Simulation summary

formula	system	theory	remark	average ICOHP of the Cl-Ga bonds for added Cl coordinated to 1 Ga [eV]	mean chlorine–gallium bond order (ICOBI) for added chlorine bound to 1 Ga
OH/H-terminated GaN(101̄0) (OH on every top Ga, H on every top N) with 1.0 HCl nm⁻² adsorbed	0.99 nm² supercell	r2SCAN+rVV10	a rebuilt layer, which a real surface needn't reach; from a provisional projection	-6.66	0.82